{"compound": "reaction Ni(PF3)4* → Ni(PF3)3* + PF3* on Ni/Si-terminated NiSi(111) precovered with 2.6 N(CH3)2 per nm²", "system": "slab cell with a surface area of 1.54 nm²", "method": "RPBE//rev-vdW-DF2", "remark": "no saddle was found on the path; the reactant is unbound in this method, so this means little", "barrier along the proposed path, relative to the adsorbed reactant [eV]": 1.54}